Calculations on Bi8S3 in R-3m with rev-vdW-DF2 yield a D_calc of 8.64 g/cm³, an E_compound − E_competing phases of 32 meV per atom and a DOS at the Fermi level of 0.09 per eV per atom.